VMgO3 (space group Cmcm), point defect Al_{Mg}, sublattice concentration 1/6 | HSE (remark: doubtful: it includes the strain energy of another functional's geometry) | substitution energy 0.39 eV
GeSi6C (space group Amm2), Sb substituting for Ge, 1 in 4 | r²SCAN | substitution energy 0.91 eV
Pd3Ru3Ta2 (space group Pmmm), point defect Ag_{Pd} (next to 2 Pd, 6 Ru and 4 Ta), sublattice concentration 1/12 | GGA-PBEsol | substitution energy 1.24 eV
MgCdZn2Te4 (space group Amm2), Al substituting for Zn, 1 in 8 | PET-OMat-S (machine-learned potential) | substitution energy 0.55 eV
Ir3Zr5 (space group P6_3/mcm), point defect Ti_{Zr} (8-fold site), sublattice concentration 1/20 | HSE | substitution energy -0.23 eV
Sn3AuCa3Ge2 (space group P31m), point defect Sc_{Ca}, sublattice concentration 1/9 | SCAN (remark: doubtful: it includes the strain energy of another functional's geometry) | substitution energy 0.43 eV
Cd7MgO8 (space group P3m1), point defect Cu_{Cd} (site 2 of 3), sublattice concentration 1/21 | r²SCAN | substitution energy 1.76 eV
AuAg2Sn (space group I-4m2), Pd substituting for Au, 1 in 8 | r²SCAN | substitution energy -0.65 eV
cubic perovskite FeBaO3, point defect K_{Ba}, sublattice concentration 1/8 | BEEF-vdW (remark: doubtful: it includes the strain energy of another functional's geometry) | substitution energy 4.17 eV
Zn3Cd5S7Se (space group P3m1), point defect P_{S} (site 5 of 7), sublattice concentration 1/21 | r²SCAN | substitution energy 2.51 eV
ZnBa2O3 (space group C2/c), point defect Fe_{Zn}, sublattice concentration 1/4 | r²SCAN+rVV10 | substitution energy 0.74 eV
Al2Pd (space group Fm-3m), point defect Pb_{Pd}, sublattice concentration 1/16 | GGA-PBEsol | substitution energy 2.65 eV
AlB2 (space group P6/mmm), Si substituting for Al, 1 in 8 | r²SCAN | substitution energy 2.27 eV
CuInSiTe4 (space group I-4), Cd substituting for In, 1 in 5 | MACE-MPA-0 (machine-learned potential) | substitution energy 0.13 eV
AgCu2SbTe4 (space group I-42m), As substituting for Te, 1 in 20 | GGA-PBEsol | substitution energy 0.44 eV
HfZn3Ga3 (space group R-3m), Pb substituting for Ga, 1 in 12 | HSE | substitution energy 0.91 eV
1T-TiSe2, point defect As_{Ti}, sublattice concentration 1/9 | HSE (remark: doubtful: it includes the strain energy of another functional's geometry) | substitution energy 4.24 eV
ScHfPd6 (space group P4/mmm), Cu substituting for Pd (next to 8 Pd and 4 Sc), 1 in 24 | vdW-DF2 (remark: doubtful: it includes the strain energy of another functional's geometry) | substitution energy 0.57 eV
Pd4Zr3 (space group R-3), point defect Zn_{Pd} (site 2 of 3), sublattice concentration 1/16 | r²SCAN | substitution energy 0.88 eV
Ru2NiAg (space group Cmmm), In substituting for Ru, 1 in 18 | PET-OMAD-S (machine-learned potential) | substitution energy -1.16 eV
GeSb4STe6 (space group P-3m1), point defect Hf_{Sb} (next to 6 Te), sublattice concentration 1/12 | rVV10 (remark: doubtful) | substitution energy -0.94 eV
Ag2CuPS4 (space group I-4), Si substituting for P, 1 in 4 | GGA-PBEsol | substitution energy -0.94 eV
BaScCuSe3 (space group P21/m), Br substituting for Se (next to 1 Cu and 2 Sc), 1 in 12 | MACE-MPA-0 (machine-learned potential) | substitution energy 0.32 eV
ZnRh5Sc2B2 (space group P4/mbm), point defect N_{B}, sublattice concentration 1/8 | GGA-PBEsol | substitution energy 2.39 eV
InBa2Te4 (space group P2_1/m), point defect La_{Ba} (11-fold site), sublattice concentration 1/8 | r²SCAN (remark: doubtful) | substitution energy 0.30 eV
Ga2TaSr3O9 (space group P-3m1), point defect Si_{Ga}, sublattice concentration 1/4 | SCAN+rVV10 (remark: doubtful: it includes the strain energy of another functional's geometry) | substitution energy -4.48 eV
PtTa3 (space group Pm-3n), point defect Cu_{Pt}, sublattice concentration 1/8 | GGA-PBEsol | substitution energy 1.90 eV
Ga8As5Sb3 (space group Pmm2), point defect Te_{As} (site 1 of 4), sublattice concentration 1/10 | r²SCAN (remark: doubtful) | substitution energy 0.80 eV
MgPd14Sb (space group P4/mmm), In substituting for Pd (site 1 of 5), 1 in 28 | r²SCAN+SOC (remark: doubtful) | substitution energy -1.87 eV
TaGe2 (space group P3_212), point defect Sb_{Ge}, sublattice concentration 1/18 | GGA-PBEsol | substitution energy 1.00 eV
Al3Cu7Ca2 (space group P2/m), point defect Hg_{Al} (next to 2 Al and 6 Cu), sublattice concentration 1/6 | PET-OMat-S (machine-learned potential) | substitution energy 0.50 eV
Bi2ZnZr3Hf3 (space group P31m), point defect P_{Bi}, sublattice concentration 1/12 | GGA-PBEsol | substitution energy -1.55 eV